Calculated properties

Within r²SCAN on HSE06 geometries, a carbon-for-oxygen substitution neighboring a phosphorus-for-silicon substitution in α-quartz SiO$_{2}$ (charge +1, spin 1, about C1 symmetry, nucleus: O with 1 P at 1.53 Å and 1 Si at 1.66 Å, 2.64 Å from the atom with the most spin) is found to have a ¹⁷O C$_{Q}$ of -6.84 MHz and a spin density integrated over the atom's Voronoi cell of 0.040 electrons.
An arsenic-for-aluminum substitution in α-Al$_{2}$O$_{3}$ [R$\bar{3}$c, #167] (charge -1, spin 1/2, about C3 symmetry, nucleus: O with 3 Al at 1.79 to 1.89 Å, 2.59 Å from the atom with the most spin, mean of 3 alike) was studied in r²SCAN on HSE06 geometries, where its ¹⁷O C$_{Q}$ equals 2.74 MHz and its spin density integrated over the atom's Voronoi cell equals 0.043 electrons.
Within hybrid DFT (HSE06), a nitrogen-for-oxygen substitution neighboring a nitrogen-for-oxygen substitution in monoclinic HfO$_{2}$ [P2$_{1}$/c, #14] (charge -1, spin 1/2, on the O site with 4 Hf at a mean 2.20 Å and the O site with 4 Hf at a mean 2.20 Å, about Ci symmetry, nucleus: O with 4 Hf at 2.14 to 2.26 Å, 2.78 Å from the atom with the most spin, mean of 2 alike) (remark: this charge is never the stable one; the sign means little, as η is near 1) is found to have a ¹⁷O C$_{Q}$ of 0.66 MHz and a quadrupole asymmetry parameter of 0.90.